Q: What does r²SCAN+rVV10 give for vanadium(V) oxyfluoride (Cm)?
A: The rigidity modulus is 21.9 GPa, the Young's modulus is 49.7 GPa, the Poisson's ratio is 0.14, the density is 3.40 g/cm^3, the bulk modulus B is 21.4 GPa and the universal anisotropic index is 0.55.
Measurements on VOF3 (phase not stated) find a density of 2.459 g/cm³ (293 K, pycnometry).

Q: What does r²SCAN+rVV10 give for C16H14O10 (P-1)?
A: The E_f is -0.6 eV per atom.

Q: What does r2SCAN meta-GGA give for BVO (Cmcm)?
A: The average volume of bismuth atoms by Bader partitioning is 18.0 Å3, the average volume of vanadium atoms by Bader partitioning is 7.8 Å3 and the average volume of oxygen atoms by Bader partitioning is 17.3 Å3.

Q: What does r2SCAN meta-GGA give for Ba3Pt3Ga (C2/m)?
A: The density of states at the Fermi level with spin-orbit coupling is 0.43 per eV per atom.

Task: estimate the r²SCAN+rVV10 result for NiPtBi4 (P2_1/c).
Answer: unscreened Drude plasma frequency ħω_p 3.33 eV, minimum unscreened ħω_p over polarizations 3.25 eV, lowest plasmon energy ħω_pl 15.27 eV, negative of the ratio of the real to the imaginary part of the permittivity at 633 nm 0.32, αs (opaque sample) 32 % and T_lum (film thickness 10 nm) 14 %

Q: What does r2SCAN meta-GGA give for HfTaIr2 (P4/mmm)?
A: The density of states at the Fermi level with spin-orbit coupling is 0.67 per eV per atom and the cohesive energy with SOC is 7.35 eV per atom.

Q: What does r2SCAN meta-GGA give for MgAu3Al (Pmmm)?
A: The average volume of magnesium atoms by Bader partitioning is 6.5 Å3, the average volume of gold atoms by Bader partitioning is 26.1 Å3 and the average volume of aluminum atoms by Bader partitioning is 5.6 Å3.

Q: What does r2SCAN meta-GGA give for ZrNb2B4 (Immm)?
A: The PDOS(EF) of zirconium 4d orbitals per eV per atom of Zr is 0.14, the PDOS(EF) of niobium 4d orbitals per eV per atom of Nb is 0.33 and the PDOS(EF) of boron 2p orbitals per eV per atom of B is 0.046.

Q: What does r2SCAN meta-GGA give for Zr4MnPd (P4/mcc)?
A: The size of the Mn NMR quadrupolar coupling CQ is 13.1 MHz, the frequency of the uppermost Mn NQR line is 3.93 MHz, the Vzz at the Pd nucleus is -6.98 ×10²¹ V/m², the asymmetry parameter η of the Pd EFG tensor is 0.00, the size of the Pd NMR quadrupolar coupling CQ is 111 MHz and the frequency of the uppermost Pd NQR line is 33.4 MHz.

Task: estimate the r²SCAN+rVV10 result for NiPdTe4 (P2/m).
Answer: number of electrons in occupied 5p states per Te atom 4.1 and tellurium 5p band centre (filled states only, Fermi level at zero) -3.59 eV

Task: estimate the r2SCAN meta-GGA result for BaLaRu2Ge2 (P4mm).
Answer: imaginary dielectric function ε2 (interband only) at 0.5 eV 21, imaginary dielectric function ε2 (interband only) at 0.75 eV 14, imaginary dielectric function ε2 (interband only) at 1 eV 21, imaginary dielectric function ε2 (interband only) at 1.25 eV 24, imaginary dielectric function ε2 (interband only) at 1.5 eV 20 and imaginary dielectric function ε2 (interband only) at 2 eV 15

Q: What does r²SCAN shifted to the HSE06 gap give for MgSc2F8 (C2/m)?
A: The principal refractive index at 589 nm (axis nearly normal to the ab plane) is 1.48, the refractive index along the b axis at 589 nm is 1.50 and the index of refraction at 589 nm along a principal axis tilted 9° from a is 1.55.

Q: What does r2SCAN meta-GGA give for Zr3Pt2In3 (P-62m)?
A: The rigidity modulus is 54.0 GPa, the Young's modulus is 142 GPa, the Poisson's ratio is 0.32, the density is 10.2 g/cm^3, the bulk modulus B is 127 GPa and the universal anisotropic index is 0.52.

Task: estimate the r²SCAN+rVV10 result for C4H6FN3Zn (I-42d).
Answer: C11 83.1 GPa, C12 15.4 GPa, C13 28.0 GPa, C33 50.2 GPa, C44 11.4 GPa and C66 2.3 GPa

Q: What does r²SCAN+rVV10 give for Rb2AuSb (Cmcm)?
A: The Vzz at the Rb nucleus is -1.60 ×10²¹ V/m², the asymmetry parameter η of the Rb EFG tensor is 0.52, the size of the Rb NMR quadrupolar coupling CQ is 5.17 MHz, the frequency of the uppermost Rb NQR line is 2.70 MHz, the Vzz at the Sb nucleus is -14.4 ×10²¹ V/m² and the asymmetry parameter η of the Sb EFG tensor is 0.06.

Task: estimate the r²SCAN + SOC result for BaLaGa3O7 (Cmm2).
Answer: spin-orbit-induced spin splitting in the valence band 0.00 meV and spin splitting ΔCB 0.00 meV